{"compound": "amorphous In-Ga-Zn-O (In:Ga:Zn = 5:1:6)", "system": "O atom (neighbours Zn at 1.97 Å (which has 4 O), Zn at 2.02 Å (4 O), In at 2.11 Å (5 O), Zn at 2.12 Å (5 O)), quenched structure 1, no defects, broadening of 1 eV, energy axis shifted so the ZnO peak matches experiment", "method": "r2SCAN with half a core hole", "remark": "such values missed their lab check; a learned potential made the glass", "onset energy of the oxygen K-edge NEXAFS spectrum at the 0.25 Mb level [eV]": 531.38, "E_centroid (O K-edge XAS, 528–548 eV) [eV]": 538.69, "position of the 1st of 3 absorption peaks at the O K edge [eV]": 533.7, "absorption peak position E_peak at the O K edge (peak 2 of 3) [eV]": 537.6, "hν at O K-edge XAS peak 3 of 3 [eV]": 542.4}
{"compound": "single Na atom on suspended pristine single-layer h-BN, 2% biaxial tension applied", "system": "where the adatom comes to rest", "method": "r2SCAN+rVV10", "remark": "this method missed its lab check", "atom-to-midplane distance of the sheet [Å]": 3.66}